DFT results

HSE06 hybrid DFT predicts that Sc3Ga2AlN6 (P3m1) (+3% biaxial strain in the (0001) plane) has a theoretical direct band gap of 3.275 eV.
vdW-DF-cx predicts that ordered MnPS1.5Se1.5 (#146) (+1% biaxial strain in the (0001) plane) has a theoretical direct band gap of 1.302 eV.
HSE06@PBE gives InBN2 (P-4m2) a theoretical direct band gap of 1.800 eV.
DFT-LDA predicts that InKP2S7 (#5) (-2.25% biaxial strain in the (001) plane, other dimensions held) has a theoretical direct band gap of 1.856 eV.